First-principles data

Calculations on Ba3PbF8 (Pm-3m) with GGA-PBEsol (remark: doubtful) yield a cell volume per atom of 18.6 Å^3/atom.